| formula | space group | system | method | result |
|---|---|---|---|---|
| ZrTi3As2 | I4mm | (001) surface | r²SCAN | H adsorption energy (r2SCAN) -0.846 eV |
| rhombohedral N1 Ti3 | R-3c, No. 167 | (0001)-oriented surface, slab: large | r²SCAN | H adsorption energy (r2SCAN) -1.42 eV |
| ScZr3 | Pm-3m | (100) surface | r²SCAN | H adsorption energy (r2SCAN) -0.97 eV |
| hexagonal C1 Ga1 Zr2 | P63/mmc, No. 194 | (10-10)-oriented surface | r²SCAN | H adsorption energy (r2SCAN) -0.89 eV; N adsorption energy (r2SCAN) -1.82 eV; E_ads(H) − E_ads(N) (r2SCAN) 0.93 eV |
| orthorhombic Al1 Hf2 Si2 | Immm, No. 71 | - | r²SCAN | H adsorption energy (r2SCAN) -0.40 eV |
| hexagonal Ge1 Mn1 Nb1 | P-62m, No. 189 | (11-21)-oriented surface | r²SCAN | H adsorption energy (r2SCAN) -1.03 eV; adsorption energy of OH calculated with the r²SCAN functional -1.745 eV; atomic hydrogen adsorption energy minus OH adsorption energy from the r²SCAN meta-GGA 0.71 eV |
| orthorhombic As3 Ca2 Co1 Ni2 | Immm, No. 71 | (001)-oriented surface | r²SCAN | H adsorption energy (r2SCAN) 0.11 eV; O adsorption energy (r2SCAN) -0.42 eV; E_ads(H) − E_ads(O) (r2SCAN) 0.53 eV |
| trigonal Ir2 O6 Sr1 | P-31m, No. 162 | (0001)-oriented surface | r²SCAN | H adsorption energy (r2SCAN) -1.40 eV; adsorption energy of CH3 calculated with the r²SCAN functional 0.08 eV; atomic hydrogen adsorption energy minus CH3 adsorption energy from the r²SCAN meta-GGA -1.48 eV |
| L10 NiCu | - | (101)-oriented surface | r²SCAN | H adsorption energy (r2SCAN) -0.559 eV; adsorption energy of CO calculated with the r²SCAN functional -2.01 eV; atomic hydrogen adsorption energy minus CO adsorption energy from the r²SCAN meta-GGA 1.45 eV |
| orthorhombic Cu1 Pt2 Zr1 | Pmmn, No. 59 | (001)-oriented surface | r²SCAN | H adsorption energy (r2SCAN) -0.38 eV; adsorption energy of CO calculated with the r²SCAN functional -1.026 eV; atomic hydrogen adsorption energy minus CO adsorption energy from the r²SCAN meta-GGA 0.65 eV |
| orthorhombic Al1 Fe3 Mn4 | Immm, No. 71 | (001)-oriented surface | r²SCAN | H adsorption energy (r2SCAN) -0.846 eV; adsorption energy of CO calculated with the r²SCAN functional -2.26 eV; atomic hydrogen adsorption energy minus CO adsorption energy from the r²SCAN meta-GGA 1.42 eV |
| tetragonal Li1 Pd2 Tl1 | I4/mmm, No. 139 | (112)-oriented surface | r²SCAN | H adsorption energy (r2SCAN) -0.58 eV; S adsorption energy (r2SCAN) -1.225 eV; E_ads(H) − E_ads(S) (r2SCAN) 0.64 eV |
| orthorhombic C1 Co2 Ge1 Y1 | Cmcm, No. 63 | (112)-oriented surface | r²SCAN | H adsorption energy (r2SCAN) -1.046 eV; adsorption energy of CO calculated with the r²SCAN functional -2.63 eV; atomic hydrogen adsorption energy minus CO adsorption energy from the r²SCAN meta-GGA 1.59 eV |
| tetragonal Al6 Fe5 | I4/mmm, No. 139 | (001)-oriented surface, slab: large | r²SCAN | H adsorption energy (r2SCAN) -0.14 eV; N adsorption energy (r2SCAN) -0.97 eV; E_ads(H) − E_ads(N) (r2SCAN) 0.823 eV |
| tetragonal Fe1 Ge1 Ta4 | P4/mcc, No. 124 | (100)-oriented surface | r²SCAN | H adsorption energy (r2SCAN) -0.95 eV; O adsorption energy (r2SCAN) -2.64 eV; E_ads(H) − E_ads(O) (r2SCAN) 1.69 eV |
| orthorhombic Ga1 Mn3 V2 | Cmmm, No. 65 | (010)-oriented surface | r²SCAN | H adsorption energy (r2SCAN) -0.107 eV; adsorption energy of CO calculated with the r²SCAN functional -0.79 eV; atomic hydrogen adsorption energy minus CO adsorption energy from the r²SCAN meta-GGA 0.68 eV |